Relaxed structures from a DFT study of Ni on Si's site at the perfect 60° dislocation in Si (Fd-3m)

They can include metastable forms and reference structures, such as a clean host or a free molecule. Learned potentials proposed many of the starting structures, and made any amorphous part.

The defect in the dipole's cell (NiSi575, net moment 1.1 μB), relaxed in r2SCAN:
576
Lattice="18.2425 -18.9558 -1.0481 21.6862 18.9558 0.6063 0 0 15.3992" pbc="T T T"
Si 23.825 -0.407 -0.2
Si 25.974 0.414 -0.23
Si 22.113 -3.56 -0.051
Si 17.623 -2.76 -0.065
Si 19.823 -16.2 0.01
Si 22.108 -15.4 0.022
Si 20.049 -6.721 0.047
Si 22.261 -5.926 0.042
Si 15.473 -3.596 0.004
Si 29.112 -3.314 0.019
Si 24.328 -2.743 -0.048
Si 15.476 -15.437 0.064
Si 15.634 -13.085 0.134
Si 22.275 -13.031 0.071
Si 17.84 -12.252 0.087
Si 24.549 -12.265 0.11
Si 17.89 -9.892 0.105
Si 24.597 -9.87 0.105
Si 20.101 -9.085 0.079
Si 13.499 -6.835 0.144
Si 26.847 -6.638 0.107
Si 15.64 -5.95 0.084
Si 11.298 -3.177 0.14
Si 13.539 -9.153 0.173
Si 26.852 -9.065 0.162
Si 29.109 -5.758 0.165
Si 11.34 -9.886 0.343
Si 31.556 -2.65 0.324
Si 10.892 -0.929 0.329
Si 32.228 -0.335 0.439
Si 9.129 -6.143 0.481
Si 38.8 -0.425 0.516
Si 34.502 0.391 0.515
Si 6.914 -6.787 0.605
Si 9.144 -3.857 0.589
Si 34.943 2.726 0.727
Si 4.995 -2.746 0.757
Si 30.794 3.833 0.889
Si 33.023 6.765 0.878
Si 5.437 -0.409 0.969
Si 7.711 0.314 1.038
Si 1.148 0.412 0.976
Si 30.809 6.118 1.002
Si 29.045 0.902 1.134
Si 8.401 2.624 1.133
Si 28.598 9.862 1.141
Si 28.641 3.149 1.334
Si 10.842 3.297 1.341
Si 10.841 5.751 1.296
Si 26.441 6.811 1.336
Si 13.086 9.066 1.317
Si 26.399 9.13 1.309
Si 17.675 5.914 1.434
Si 24.299 5.926 1.393
Si 13.095 6.641 1.363
Si 19.888 6.71 1.432
Si 19.836 9.073 1.404
Si 15.344 9.863 1.379
Si 22.048 9.877 1.378
Si 22.098 12.237 1.398
Si 15.392 12.257 1.373
Si 17.668 13.02 1.418
Si 24.305 13.067 1.351
Si 24.463 15.419 1.422
Si 15.62 2.729 1.495
Si 22.313 2.743 1.537
Si 17.83 3.548 1.514
Si 24.468 3.57 1.466
Si 17.855 15.388 1.477
Si 20.133 16.186 1.485
Si 13.973 -0.454 1.671
Si 20.541 -0.414 1.718
Si 27.182 -0.306 1.731
Si 16.111 0.391 1.659
Si 22.721 0.4 1.722
Si 18.754 -15.4 1.945
Si 18.758 -3.567 1.872
Si 25.55 -3.498 1.915
Si 14.371 -2.805 1.921
Si 20.947 -2.762 1.856
Si 27.794 -2.615 1.932
Si 16.517 -16.24 1.97
Si 18.929 -13.039 2.002
Si 21.167 -12.237 1.996
Si 21.221 -9.868 2.004
Si 16.794 -9.099 2.035
Si 23.459 -9.078 2.02
Si 16.737 -6.744 2.01
Si 23.424 -6.697 1.98
Si 18.922 -5.928 1.964
Si 25.66 -5.882 2.012
Si 12.361 -3.908 2.045
Si 14.573 -12.266 2.067
Si 14.61 -9.928 2.095
Si 27.974 -9.912 2.109
Si 30.227 -6.608 2.133
Si 12.435 -6.19 2.12
Si 32.52 -5.879 2.246
Si 10.236 -9.166 2.305
Si 32.635 -3.493 2.281
Si 34.988 -2.764 2.35
Si 31.166 0.698 2.261
Si 10.229 -6.866 2.367
Si 35.498 -0.433 2.44
Si 8.128 -2.95 2.548
Si 37.768 0.378 2.457
Si 5.867 -5.966 2.553
Si 5.943 -3.639 2.651
Si 33.949 3.607 2.668
Si 10.847 -0.896 2.774
Si 31.746 2.924 2.76
Si 34.053 5.938 2.776
Si 2.193 -0.397 2.902
Si 4.48 0.407 2.938
Si 8.569 -0.667 2.958
Si 4.954 2.745 2.995
Si 29.717 6.821 2.977
Si 29.698 9.124 3.038
Si 7.3 3.47 3.06
Si 7.421 5.862 3.093
Si 27.551 6.038 3.243
Si 9.709 6.607 3.197
Si 11.963 9.912 3.223
Si 25.31 9.931 3.227
Si 12.148 2.629 3.321
Si 14.284 5.882 3.309
Si 16.52 6.694 3.347
Si 23.193 6.723 3.315
Si 16.48 9.074 3.313
Si 23.137 9.079 3.294
Si 18.721 9.859 3.329
Si 18.774 12.228 3.341
Si 25.347 12.258 3.262
Si 21.015 13.028 3.335
Si 25.562 2.785 3.413
Si 14.395 3.499 3.385
Si 21.178 3.556 3.442
Si 27.651 3.712 3.369
Si 21.007 5.915 3.362
Si 21.201 15.389 3.399
Si 23.441 16.22 3.377
Si 12.689 0.31 3.5
Si 18.992 2.748 3.458
Si 17.219 -0.421 3.624
Si 19.384 0.4 3.614
Si 23.927 -0.394 3.672
Si 26.098 0.475 3.67
Si 15.483 -3.601 3.845
Si 22.114 -3.553 3.804
Si 17.631 -2.765 3.785
Si 24.334 -2.741 3.821
Si 19.82 -16.197 3.861
Si 15.46 -15.436 3.901
Si 22.103 -15.393 3.871
Si 22.272 -13.027 3.92
Si 17.838 -12.254 3.935
Si 20.101 -9.085 3.928
Si 20.052 -6.718 3.893
Si 15.639 -5.957 3.938
Si 22.267 -5.922 3.892
Si 11.22 -2.997 3.853
Si 15.628 -13.081 3.973
Si 24.546 -12.262 3.958
Si 17.889 -9.892 3.954
Si 24.594 -9.869 3.956
Si 26.85 -9.068 4.016
Si 13.511 -6.875 4.048
Si 26.839 -6.643 3.969
Si 29.091 -5.757 4.037
Si 29.08 -3.31 3.982
Si 13.542 -9.186 4.052
Si 11.336 -9.911 4.198
Si 31.505 -2.647 4.197
Si 32.053 -0.31 4.211
Si 9.138 -6.097 4.318
Si 34.399 0.402 4.329
Si 6.925 -6.761 4.447
Si 9.137 -3.799 4.414
Si 38.805 -0.431 4.37
Si 5.022 -2.747 4.624
Si 34.918 2.727 4.562
Si 33.012 6.736 4.737
Si 1.133 0.417 4.819
Si 30.8 3.772 4.769
Si 5.54 -0.421 4.859
Si 30.799 6.071 4.865
Si 7.882 0.293 4.975
Si 8.434 2.63 4.994
Si 28.602 9.886 4.985
Si 26.428 6.851 5.132
Si 26.396 9.162 5.129
Si 10.857 3.305 5.2
Si 10.847 5.756 5.151
Si 24.296 5.94 5.237
Si 13.097 6.646 5.214
Si 13.084 9.073 5.172
Si 15.343 9.865 5.23
Si 22.049 9.875 5.228
Si 15.388 12.258 5.232
Si 24.311 13.062 5.212
Si 15.61 2.729 5.342
Si 28.716 2.969 5.328
Si 24.45 3.586 5.321
Si 17.672 5.91 5.286
Si 19.887 6.706 5.285
Si 19.836 9.072 5.255
Si 22.1 12.237 5.25
Si 17.664 13.017 5.268
Si 17.83 15.384 5.321
Si 24.482 15.417 5.286
Si 20.117 16.183 5.328
Si 22.301 2.752 5.38
Si 17.827 3.542 5.363
Si 13.841 -0.499 5.494
Si 20.545 -0.413 5.548
Si 16.008 0.38 5.494
Si 22.71 0.409 5.538
Si 18.752 -3.571 5.722
Si 20.934 -2.762 5.702
Si 27.24 -0.324 5.68
Si 16.502 -16.236 5.813
Si 18.745 -15.404 5.794
Si 21.164 -12.24 5.848
Si 23.418 -6.701 5.835
Si 18.929 -5.93 5.814
Si 12.29 -3.74 5.807
Si 25.536 -3.505 5.793
Si 14.376 -2.809 5.757
Si 18.924 -13.043 5.852
Si 14.59 -12.28 5.923
Si 21.217 -9.871 5.856
Si 16.799 -9.098 5.886
Si 23.456 -9.082 5.873
Si 16.745 -6.742 5.859
Si 12.387 -6.065 5.936
Si 25.654 -5.888 5.878
Si 27.784 -2.637 5.898
Si 14.627 -9.954 5.955
Si 27.974 -9.906 5.965
Si 30.221 -6.596 6.005
Si 10.239 -9.149 6.145
Si 32.515 -5.866 6.101
Si 32.624 -3.476 6.149
Si 10.221 -6.846 6.206
Si 34.979 -2.759 6.2
Si 31.366 0.639 6.233
Si 35.455 -0.421 6.256
Si 37.745 0.381 6.289
Si 5.885 -5.96 6.408
Si 8.19 -2.949 6.422
Si 29.087 0.87 6.418
Si 5.988 -3.63 6.515
Si 33.993 3.614 6.534
Si 31.807 2.922 6.638
Si 34.07 5.941 6.632
Si 2.173 -0.393 6.73
Si 4.441 0.419 6.747
Si 4.953 2.751 6.836
Si 29.708 6.839 6.818
Si 8.771 -0.724 6.916
Si 7.3 3.485 6.9
Si 7.42 5.872 6.939
Si 29.701 9.14 6.879
Si 9.709 6.615 7.047
Si 27.574 3.881 7.136
Si 27.502 6.164 7.061
Si 23.143 9.083 7.146
Si 11.961 9.922 7.08
Si 25.328 9.907 7.087
Si 25.365 12.245 7.117
Si 12.151 2.599 7.181
Si 25.553 2.793 7.249
Si 14.392 3.491 7.238
Si 14.279 5.879 7.162
Si 21.014 5.914 7.213
Si 16.516 6.691 7.198
Si 23.199 6.729 7.167
Si 16.476 9.072 7.164
Si 18.716 9.858 7.178
Si 18.768 12.227 7.191
Si 21.009 13.025 7.182
Si 21.187 15.386 7.24
Si 23.424 16.224 7.215
Si 18.994 2.748 7.308
Si 21.18 3.554 7.296
Si 17.216 -0.417 7.44
Si 12.752 0.284 7.423
Si 19.394 0.4 7.446
Si 23.81 -0.4 7.504
Si 25.948 0.449 7.499
Si 22.083 -3.56 7.648
Si 17.621 -2.76 7.629
Si 19.822 -16.201 7.709
Si 22.107 -15.4 7.721
Si 20.047 -6.723 7.746
Si 22.258 -5.925 7.746
Si 15.472 -3.597 7.7
Si 24.282 -2.738 7.665
Si 15.474 -15.438 7.765
Si 15.633 -13.086 7.835
Si 22.274 -13.031 7.771
Si 17.839 -12.253 7.787
Si 24.548 -12.265 7.812
Si 17.888 -9.893 7.805
Si 24.596 -9.87 7.809
Si 20.099 -9.087 7.78
Si 13.498 -6.836 7.843
Si 26.841 -6.637 7.832
Si 15.639 -5.951 7.782
Si 11.3 -3.177 7.839
Si 13.538 -9.155 7.873
Si 26.851 -9.063 7.872
Si 29.096 -5.746 7.922
Si 11.338 -9.889 8.042
Si 29.082 -3.3 7.963
Si 10.894 -0.928 8.028
Si 31.537 -2.648 8.101
Si 9.129 -6.142 8.18
Si 38.797 -0.425 8.213
Si 32.22 -0.336 8.162
Si 34.497 0.389 8.226
Si 6.915 -6.787 8.305
Si 9.146 -3.857 8.289
Si 34.942 2.724 8.431
Si 4.996 -2.745 8.456
Si 30.79 3.822 8.598
Si 33.02 6.76 8.579
Si 5.438 -0.409 8.668
Si 7.712 0.314 8.737
Si 1.146 0.411 8.672
Si 30.807 6.109 8.704
Si 8.401 2.625 8.833
Si 28.598 9.863 8.84
Si 29.032 0.88 8.869
Si 28.636 3.135 9.039
Si 10.843 3.298 9.041
Si 10.841 5.753 8.998
Si 26.439 6.813 9.037
Si 13.081 9.08 9.028
Si 26.399 9.132 9.009
Si 24.305 13.066 9.049
Si 17.675 5.914 9.133
Si 24.293 5.937 9.094
Si 13.092 6.649 9.065
Si 19.888 6.709 9.131
Si 19.836 9.073 9.102
Si 15.341 9.87 9.08
Si 22.048 9.876 9.076
Si 22.098 12.237 9.096
Si 15.384 12.265 9.086
Si 17.662 13.023 9.118
Si 24.464 15.419 9.119
Si 15.621 2.729 9.194
Si 22.306 2.748 9.238
Si 17.831 3.548 9.213
Si 24.457 3.586 9.169
Si 17.837 15.391 9.169
Si 20.122 16.187 9.175
Si 13.974 -0.454 9.371
Si 20.531 -0.411 9.418
Si 27.146 -0.317 9.442
Si 16.113 0.391 9.358
Si 22.708 0.406 9.425
Si 18.755 -15.401 9.645
Si 18.745 -3.567 9.572
Si 25.496 -3.488 9.614
Si 14.374 -2.805 9.621
Si 20.927 -2.76 9.556
Si 16.519 -16.24 9.67
Si 18.929 -13.04 9.702
Si 21.167 -12.237 9.696
Si 21.219 -9.869 9.705
Si 16.793 -9.1 9.735
Si 23.456 -9.078 9.723
Si 16.735 -6.745 9.709
Si 23.422 -6.698 9.683
Si 18.919 -5.929 9.663
Si 25.652 -5.873 9.733
Si 12.363 -3.908 9.745
Si 14.572 -12.268 9.767
Si 14.609 -9.93 9.795
Si 27.976 -9.907 9.818
Si 12.435 -6.19 9.82
Si 30.214 -6.574 9.893
Si 27.693 -2.613 9.875
Si 10.236 -9.166 10.004
Si 32.516 -5.864 9.96
Si 32.648 -3.481 10.042
Si 31.162 0.677 9.996
Si 10.23 -6.866 10.066
Si 34.995 -2.764 10.055
Si 35.505 -0.433 10.147
Si 8.128 -2.949 10.247
Si 37.771 0.378 10.156
Si 5.867 -5.965 10.252
Si 5.942 -3.638 10.35
Si 33.948 3.603 10.373
Si 10.847 -0.896 10.474
Si 31.747 2.909 10.465
Si 34.052 5.934 10.476
Si 2.193 -0.397 10.598
Si 4.48 0.407 10.636
Si 8.57 -0.667 10.658
Si 4.954 2.745 10.694
Si 29.716 6.821 10.676
Si 29.698 9.124 10.737
Si 7.3 3.471 10.76
Si 7.422 5.863 10.794
Si 27.55 6.039 10.943
Si 9.71 6.611 10.899
Si 11.959 9.933 10.939
Si 25.31 9.933 10.927
Si 12.149 2.629 11.021
Si 14.285 5.882 11.007
Si 16.521 6.694 11.046
Si 23.19 6.726 11.019
Si 16.481 9.075 11.012
Si 23.136 9.081 10.996
Si 18.721 9.86 11.027
Si 18.774 12.229 11.038
Si 25.346 12.259 10.961
Si 21.016 13.028 11.031
Si 25.551 2.802 11.112
Si 14.396 3.499 11.083
Si 21.175 3.558 11.145
Si 27.647 3.714 11.068
Si 21.005 5.917 11.063
Si 21.197 15.389 11.09
Si 23.439 16.22 11.071
Si 12.69 0.31 11.2
Si 18.991 2.749 11.16
Si 17.217 -0.421 11.326
Si 19.382 0.401 11.317
Si 23.916 -0.389 11.371
Si 26.081 0.499 11.367
Si 15.483 -3.601 11.547
Si 22.084 -3.554 11.504
Si 17.63 -2.765 11.489
Si 24.29 -2.742 11.516
Si 19.822 -16.197 11.56
Si 15.464 -15.434 11.601
Si 22.103 -15.393 11.57
Si 22.273 -13.027 11.619
Si 17.839 -12.253 11.634
Si 20.1 -9.085 11.628
Si 20.047 -6.719 11.593
Si 15.639 -5.957 11.638
Si 22.26 -5.921 11.592
Ni 29.164 -3.259 11.564
Si 11.221 -2.997 11.553
Si 15.63 -13.08 11.673
Si 24.545 -12.26 11.658
Si 17.888 -9.892 11.653
Si 24.598 -9.867 11.655
Si 26.849 -9.053 11.716
Si 13.511 -6.875 11.748
Si 26.879 -6.622 11.669
Si 13.542 -9.186 11.752
Si 29.084 -5.596 11.773
Si 11.336 -9.911 11.898
Si 32.081 -0.372 11.92
Si 9.138 -6.097 12.018
Si 31.455 -2.695 11.957
Si 34.402 0.404 12.033
Si 6.924 -6.76 12.146
Si 9.137 -3.798 12.113
Si 38.81 -0.431 12.068
Si 5.019 -2.747 12.322
Si 34.926 2.725 12.263
Si 33.012 6.736 12.436
Si 1.136 0.417 12.518
Si 30.8 3.772 12.466
Si 5.538 -0.421 12.558
Si 30.799 6.071 12.564
Si 7.881 0.293 12.674
Si 8.434 2.63 12.693
Si 28.601 9.887 12.684
Si 26.426 6.853 12.831
Si 26.395 9.164 12.829
Si 10.857 3.304 12.899
Si 10.848 5.756 12.85
Si 24.295 5.941 12.941
Si 13.099 6.643 12.912
Si 13.088 9.068 12.871
Si 15.346 9.864 12.929
Si 22.049 9.877 12.929
Si 22.1 12.239 12.949
Si 15.395 12.256 12.931
Si 24.31 13.063 12.911
Si 15.61 2.729 13.042
Si 28.717 2.965 13.022
Si 24.449 3.586 13.028
Si 17.672 5.91 12.985
Si 19.886 6.707 12.985
Si 19.835 9.073 12.954
Si 17.669 13.016 12.967
Si 17.851 15.383 13.018
Si 24.478 15.418 12.983
Si 20.128 16.182 13.025
Si 22.299 2.753 13.083
Si 17.827 3.542 13.064
Si 13.841 -0.499 13.195
Si 16.008 0.379 13.195
Si 22.71 0.409 13.24
Si 27.825 -2.698 13.295
Si 20.545 -0.413 13.251
Si 27.258 -0.356 13.319
Si 18.752 -3.57 13.429
Si 25.551 -3.502 13.442
Si 20.934 -2.761 13.412
Si 16.506 -16.235 13.512
Si 18.748 -15.403 13.494
Si 21.164 -12.24 13.547
Si 23.418 -6.702 13.53
Si 18.928 -5.93 13.514
Si 12.29 -3.74 13.508
Si 14.376 -2.809 13.459
Si 18.925 -13.042 13.552
Si 14.591 -12.279 13.622
Si 21.217 -9.871 13.554
Si 16.8 -9.097 13.586
Si 23.455 -9.082 13.569
Si 16.745 -6.742 13.56
Si 12.387 -6.065 13.636
Si 25.651 -5.887 13.555
Si 14.628 -9.952 13.655
Si 27.979 -9.905 13.656
Si 30.229 -6.601 13.653
Si 10.239 -9.148 13.844
Si 32.524 -5.863 13.796
Si 32.7 -3.474 13.813
Si 10.221 -6.845 13.905
Si 35.021 -2.762 13.907
Si 31.379 0.64 13.909
Si 35.473 -0.422 13.951
Si 37.755 0.383 13.989
Si 5.884 -5.96 14.108
Si 8.188 -2.949 14.121
Si 29.094 0.854 14.084
Si 5.986 -3.63 14.215
Si 33.995 3.617 14.23
Si 31.81 2.922 14.332
Si 34.071 5.943 14.331
Si 2.173 -0.393 14.43
Si 4.441 0.418 14.447
Si 4.953 2.751 14.536
Si 29.708 6.841 14.515
Si 8.769 -0.724 14.615
Si 7.3 3.485 14.6
Si 7.42 5.872 14.637
Si 29.701 9.142 14.577
Si 9.709 6.616 14.745
Si 27.577 3.88 14.828
Si 27.502 6.164 14.758
Si 23.142 9.083 14.847
Si 11.968 9.92 14.773
Si 25.327 9.908 14.787
Si 25.364 12.246 14.817
Si 12.15 2.598 14.88
Si 25.567 2.773 14.942
Si 14.392 3.489 14.937
Si 14.281 5.874 14.86
Si 21.014 5.915 14.915
Si 16.517 6.689 14.897
Si 23.2 6.728 14.87
Si 16.479 9.069 14.862
Si 18.718 9.858 14.878
Si 18.772 12.226 14.89
Si 21.012 13.026 14.883
Si 21.19 15.387 14.942
Si 23.425 16.224 14.916
Si 18.995 2.748 15.01
Si 21.181 3.554 14.999
Si 17.218 -0.416 15.142
Si 12.751 0.283 15.123
Si 19.395 0.4 15.148
